DFT results

monoclinic ZrO2 [P2_1/c], Al–Sc complex (AlZr–ScZr), charge -1, spin 1/2, about C1 symmetry, nucleus: Sc with 7 O at 2.06 to 2.37 Å, part of the defect, 2.37 Å from the atom with the most spin / r2SCAN on HSE06 geometries (remark: transition-metal guests' couplings missed their lab check; this charge is never the stable one) / isotropic component of the ⁴⁵Sc hyperfine interaction -11.3 MHz / axial ⁴⁵Sc HFC parameter b (A_∥ = A_iso + 2b) 0.29 MHz